DFT results

AgAlGeSe4 (I-4, tetragonal), Br incorporated on the Se sublattice, substitution level 1/20 by HSE06 -> substitutional energy 0.53 eV
Ti2Nb (I4/mmm), (001) surface, 13.1 Å film by HISS (remark: doubtful: it includes the strain energy of another functional's geometry) -> surface energy per unit area 1.76 J m-2
BN (F-43m), Cr substituting for B, 1 in 27 by r2SCAN -> total magnetization of the cell 3 Bohr magnetons, largest local magnetic moment (spin contribution) 2.216 Bohr magnetons
Nb3Ni2 (I4/mmm) by PBEsol -> average DOS within approximately ±0.2 eV of the Fermi level 0.949 states/eV per atom, Voigt–Reuss–Hill shear modulus 53.08 GPa, polycrystalline Young's modulus (Hill) 146.2 GPa, C11 242.9 GPa, C12 203.2 GPa, C13 148.9 GPa
MgLaCu2Ga2 (C2/m), neutral He interstitial, 24-atom cell, from the pure elements by r2SCAN+SOC (remark: doubtful: it includes the strain energy of another functional's geometry) -> formation energy E_f 1.16 eV
Y2Ge (P31m, trigonal), neutral missing Ge atom (site 1 of 2), Y-rich limit, 27-atom supercell by r2SCAN+SOC (remark: doubtful: it includes the strain energy of another functional's geometry) -> formation energy E_f 1.35 eV
MnRu5Al4 (P4/mmm, tetragonal) by PBEsol -> transverse sound velocity vt of the polycrystalline aggregate 3.763 km/s, Debye temperature ΘD from the average sound velocity 529.6 K
LuScMn2Ru2Si4 (C222, orthorhombic) by PBEsol -> enthalpy of mixing ΔH_mix from the I-4m2 end members ScMnRuSi2 and LuMnRuSi2 1.098 meV per atom, Poisson's ratio νH in the Hill approximation 0.298, longitudinal sound velocity vl (polycrystalline) 6.103 km/s, transverse sound velocity vt of the polycrystalline aggregate 3.275 km/s, Debye temperature ΘD from the average sound velocity 439.9 K
IrGa2 (P-62m, hexagonal), In incorporated on the Ga sublattice (12-fold site), substitution level 1/18 by optB86b-vdW -> average DOS within approximately ±0.4 eV of the Fermi level 0.329 states/eV per atom
TiMo6Al (C2/m, monoclinic), neutral missing Mo atom (next to 2 Al, 4 Mo and 2 Ti), 24-site supercell by MS1 -> average DOS within approximately ±0.4 eV of the Fermi level 0.749 states/eV per atom
K3Ag2F7 (Ccce, orthorhombic), Cu incorporated on the Ag sublattice, substitution level 1/4 by PBEsol -> cell parameter a 5.984 Å, b-axis lattice constant 21.57 Å, lattice parameter c 5.982 Å, mean distance between the dopant and its 6 nearest neighbours 1.957 Å, volume change per atom -4.164 %
ZnGePAs (I2_12_12_1, orthorhombic) by PBEsol -> E_f -0.16 eV per atom
TiMoN (P4/nmm, tetragonal), Sb incorporated on the Mo sublattice, substitution level 1/8 by BLYP -> average DOS within approximately ±0.4 eV of the Fermi level 0.576 states/eV per atom
FeIr4Zn (P4/mmm, tetragonal), (110) slab, 7.6 Å thick by r2SCAN (remark: not the ground state) -> net magnetization 0.60 μ_B/atom
Sr2Au3Al4Sb (P-4m2), Zn substituting for Au (4-fold site), 1 in 12 by PBEsol -> average DOS within approximately ±0.4 eV of the Fermi level 0.418 states/eV per atom
Sb6STe8 (Cm, monoclinic), freestanding sheet, 2 ML by MS0 (remark: doubtful) -> ionisation energy 5.09 eV
RbMg4Sb3 (R-3m, rhombohedral), neutral native Rb interstitial, 32-site supercell by N12 (remark: doubtful) -> total magnetization of the cell 0.236 Bohr magnetons, largest local magnetic moment (spin contribution) 0.008 Bohr magnetons
Hf2Au3Cu (P4mm), (110) surface, 7.4 Å film by HSE06 -> calculated VBM–CBM gap 0.00 eV
GeO2 (Pna2_1, orthorhombic), (010) slab, 7.2 Å thick by HSE06 -> surface energy per unit area 1.56 J m-2
Au2CuPbTe4 (Fmm2, orthorhombic) by HSEsol -> calculated VBM–CBM gap 0.00 eV
Fe2PtPd (P4/mmm, tetragonal), (110) slab, 7.6 Å thick by PBEsol -> net magnetization 1.70 μ_B/atom
L21 Co2FeAl, Cu incorporated on the Fe sublattice, doped with 25% copper by r2SCAN -> average DOS within approximately ±0.4 eV of the Fermi level 0.510 states/eV per atom, near-EF spin polarization -31.82 %, total magnetization of the cell 18.6 Bohr magnetons, largest local magnetic moment (spin contribution) 2.999 Bohr magnetons
Engel's salt (KMgH9C2O10), neutral missing H atom (site 4 of 5), supercell size: 46 atoms, reference: pure elements by r2SCAN -> formation energy E_f 3.19 eV
chalcopyrite MgSiAs2 (I-42d), Sb substituting for Si, 1 in 16 by r2SCAN -> cell parameter a 5.929 Å, lattice parameter c 10.80 Å, mean distance between the dopant and its 4 nearest neighbours 2.673 Å, volume change per atom 1.442 %
FeGe2 (I4/mcm), Hf substituting for Fe, 1 in 8 by SCAN+rVV10 (remark: doubtful) -> total magnetization of the cell 11.05 Bohr magnetons
Ti2Pt2InSb (I-42d, tetragonal) by r2SCAN -> median optical excitation energy 2.632 eV
TaCo2B4 (Immm, orthorhombic) by LDA -> average DOS within approximately ±0.4 eV of the Fermi level 0.348 states/eV per atom
Sn3S4Se2, P incorporated on the Se sublattice in a sheet, doped with 25% phosphorus by HSE06 -> work function φ 6.54 eV
Sc4SnC2Se (P-6m2, hexagonal) by PBEsol -> E_f -0.99 eV per atom
Ca2Ni4ZnP3 (C222, orthorhombic), S incorporated on the P sublattice (5-fold site), substitution level 1/9 by HSE06 (remark: doubtful: it includes the strain energy of another functional's geometry) -> substitutional energy -0.20 eV
AgAlO2 (Pna2_1, orthorhombic), Ga incorporated on the Ag sublattice, doped with 25% gallium by HISS -> calculated widest gap in the density of states around EF 2.363 eV, calculated electronic gap between occupied and empty levels 2.363 eV; vs observed: undoped AgAlO2 (orthorhombic β, Pna21): band gap = 2.95 eV
Fe2PtPdNi2 (P4/mmm, tetragonal), (110) slab, 5.6 Å thick by HISS (remark: doubtful) -> near-EF spin polarization -16.94 %